{"formula": "LaAuS2O", "sg": "P21", "xc": "GGA-PBEsol", "volume [Å³ per atom]": 22.5}
{"formula": "tetragonal ZrRu4Si3 (zirconium ruthenium silicide)", "sg": "P4/mmm", "xc": "MACE-MPA-0 (machine-learned potential)", "volume [Å³ per atom]": 13.8}
{"formula": "tetragonal Ba2CuAuO4 (barium copper gold oxide)", "sg": "P4/mmm", "case": "biaxially strained by -3% in the (100) plane", "xc": "SevenNet-0 (machine-learned potential)", "energy relative to the unstrained cell [meV/atom]": 13.60, "mean in-plane stress, positive in tension [GPa]": -4.114}
{"formula": "tetragonal LaTi2SnC (lanthanum titanium tin carbide)", "sg": "P4/mmm", "xc": "HSE06 hybrid DFT", "lowest optical phonon at the zone centre (negative if imaginary) [cm⁻¹]": -62.65}
{"formula": "tetragonal intermetallic YNi2In4", "sg": "I4/mmm", "xc": "GGA-PBEsol", "remark": "doubtful", "resistivity from phonons at 300 K (in the basal plane) [μΩ cm]": 53.44}
{"formula": "tetragonal RuPd2NiGe2 (ruthenium palladium nickel germanide)", "sg": "P-4m2", "xc": "HISS", "theoretical band gap [eV]": 0.00}
{"formula": "defect chalcopyrite MnGa2S4", "case": "biaxially strained by -3% in the (001) plane", "xc": "DD-r²SCANH", "net moment [μB per atom]": 0.71}
{"formula": "TiO2", "sg": "Fd-3m", "xc": "r²SCAN+D3(BJ)", "highest zone-centre vibration of the computed cell [cm⁻¹]": 1015}
{"formula": "tetragonal intermetallic LaSc2Ga2", "sg": "I4/mmm", "xc": "HSE06 hybrid DFT", "theoretical band gap [eV]": 0.00}
{"formula": "orthorhombic ordered Sr0.5Ca0.5AuP", "sg": "Imm2", "xc": "r²SCAN+SOC", "energy of mixing from SrAuP and CaAuP in the P63/mmc structure [meV/atom]": 10.25}
{"formula": "scrutinyite-type SnO2", "xc": "r2SCAN meta-GGA", "static permittivity": 11.7, "experiment": "SnO2 (P42/mnm): static permittivity = 12.5"}
{"formula": "orthorhombic ordered Al0.25In0.25Ga0.5As0.75Sb0.25", "sg": "Amm2", "xc": "r2SCAN meta-GGA", "lowest optical phonon at the zone centre (negative if imaginary) [cm⁻¹]": 32.89}
{"formula": "tetragonal intermetallic WRu2In", "sg": "P4/mmm", "xc": "DFT-LDA", "density of states within about 0.2 eV of the Fermi level [states/eV per atom]": 0.879, "mean Fermi velocity [10⁵ m/s]": 4.081, "Drude plasma energy (mean over directions) [eV]": 5.625, "Drude plasma energy (in the basal plane) [eV]": 5.731, "Drude plasma energy (along c) [eV]": 5.404, "resistivity times mean free path, ρλ (mean over directions) [10⁻¹⁶ Ω m²]": 7.776}
{"formula": "Ti2Ru3Al", "sg": "P4/mmm", "xc": "GGA-PBEsol", "resistivity times mean free path, ρλ (along c) [10⁻¹⁶ Ω m²]": 9.321}
{"formula": "CdPbS2", "sg": "P4/mmm", "xc": "optB88-vdW", "density of states within about 0.2 eV of the Fermi level [states/eV per atom]": 0.142}
{"formula": "CsLaTi2O6", "sg": "C2/m", "xc": "r2SCAN meta-GGA", "energy of formation [eV per atom]": -3.20}